DFT results

CdBr3 (space group C2) by DFT (PBEsol) -> mean bond length between the Br site and its 2 nearest neighbours 2.586 angstrom